crystal; case; functional; remark; ¹⁷O quadrupolar coupling constant C_Q [MHz]
amorphous InGaZnO4; O atom (bonded to 1 In and 3 Zn at 1.97 to 2.13 Å), defect-free, quenched sample 5; r2SCAN with semicore states; "such values missed their lab check; a learned potential made the glass"; 0.94